Calculated properties

At the r²SCAN level, Zn4STe2Se in Pmm2, #25 shows a ρ of 5.281 g/cm³, a mean distance to the closest neighbouring atom of 2.463 angstrom, a lattice parameter along the a axis of 4.126 angstrom, a unit cell dimension b of 8.258 angstrom, a c of 5.794 angstrom and an avg. NN distance at the Zn site (4 neighbors) of 2.525 angstrom.
At the PBE+D3(BJ) level, Sb2Se in P4/nmm, #129 shows a ρ of 7.037 g/cm³, a mean distance to the closest neighbouring atom of 2.936 angstrom, a lattice parameter along the a axis of 3.596 angstrom, a c of 11.77 angstrom and a first-shell ⟨d⟩ at the Sb site of 3.417 angstrom.
According to PBE+D3(BJ), PtNiS2 in R3m, #160 has a ρ of 8.359 g/cm³, a mean distance to the closest neighbouring atom of 2.237 angstrom, a lattice parameter along the a axis of 3.476 angstrom, a c of 18.11 angstrom and an avg. NN distance at the S site (3 neighbors) of 2.237 angstrom.
According to DFT-LDA, B6PSb5 in P3m1, #156 has a ρ of 5.877 g/cm³, a mean distance to the closest neighbouring atom of 2.169 angstrom, a lattice parameter along the a axis of 3.607 angstrom, a c of 17.67 angstrom and an avg. NN distance at the P site (4 neighbors) of 2.105 angstrom.
At the GGA-PBE level, Cr2MnFe in P4/mmm, #123 (remark: doubtful) shows a ρ of 7.882 g/cm³, a mean distance to the closest neighbouring atom of 2.449 angstrom, a lattice parameter along the a axis of 2.856 angstrom, a c of 5.546 angstrom and an avg. NN distance at the Cr site (8 neighbors) of 2.450 angstrom.
At the GGA-PBEsol level, Hg2STe in R-3m (at 3 GPa) shows a ρ of 10.21 g/cm³, a mean distance to the closest neighbouring atom of 2.789 angstrom and a shortest distance between mercury and a neighbouring atom of 2.738 angstrom.
According to GGA-PBE, NaAgSc2Te4 in P4/mmm, #123 has a ρ of 5.651 g/cm³, a mean distance to the closest neighbouring atom of 2.972 angstrom, a lattice parameter along the a axis of 6.012 angstrom, a c of 5.943 angstrom and an avg. NN distance at the Ag site (6 neighbors) of 2.995 angstrom.
At the GGA-PBE level, CdCo3O4 in P-4m2, #115 (remark: not the ground state) shows a ρ of 5.754 g/cm³, a mean distance to the closest neighbouring atom of 1.994 angstrom, a lattice parameter along the a axis of 3.332 angstrom, a c of 9.180 angstrom and an avg. NN distance at the Co site (4 neighbors) of 1.960 angstrom.
According to GGA-PBEsol, Sn2SSe in P3m1, #156 has a ρ of 5.496 g/cm³, a mean distance to the closest neighbouring atom of 2.760 angstrom, a lattice parameter along the a axis of 3.955 angstrom, a c of 7.772 angstrom and an avg. NN distance at the Sn site (6 neighbors) of 3.014 angstrom.
In experiments on SnSe2 (trigonal, P-3m1), the density is 6.01 g/cm³. According to r²SCAN, SnSe2 in Fd-3m, #227 has a ρ of 5.622 g/cm³, a mean distance to the closest neighbouring atom of 2.721 angstrom, a lattice parameter along the a axis of 10.94 angstrom and an avg. NN distance at the Se site (3 neighbors) of 2.721 angstrom.
According to GGA-PBE, TiVSi4 in F222 has a ρ of 4.349 g/cm³, a mean distance to the closest neighbouring atom of 2.502 angstrom, a lattice parameter along the a axis of 4.692 angstrom, a unit cell dimension b of 8.125 angstrom, a c of 8.460 angstrom and an avg. NN distance at the V site (10 neighbors) of 2.635 angstrom.
According to rev-vdW-DF2, WSeTe in P-6m2, #187 has a ρ of 9.430 g/cm³, a mean distance to the closest neighbouring atom of 2.644 angstrom, a lattice parameter along the a axis of 3.415 angstrom, a c of 13.62 angstrom and an avg. NN distance at the W site (6 neighbors) of 2.644 angstrom.